- LaInSe₂ [P2₁, No. 4]: DFT-PBEsol (remark: doubtful: it relaxed to a cell whose proportions differ from the given one's by over 8%) Hill-averaged shear modulus GH 34.83 GPa, Hill-averaged Young's modulus 84.85 GPa, polycrystalline Poisson's ratio ν (Hill average) 0.218, longitudinal wave velocity of the polycrystalline aggregate 3.822 km/s, polycrystalline shear wave velocity 2.294 km/s
- GaSbO₄ [P2/c, No. 13]: MACE-MPA-0 (machine-learned potential) Hill-averaged shear modulus GH 90.20 GPa, Hill-averaged Young's modulus 232.1 GPa, polycrystalline Poisson's ratio ν (Hill average) 0.286, longitudinal wave velocity of the polycrystalline aggregate 6.848 km/s, polycrystalline shear wave velocity 3.746 km/s, Debye temperature ΘD from the average sound velocity 559.2 K